First-principles data

orthorhombic BiFeO6PbTi (Imm2) by BLYP => magnetic moment 0.50 μB/atom
hexagonal CdNa17Sb6 (P-62m) by DFT-PBEsol (remark: doubtful) => largest spin moment on one atom 0.007 μB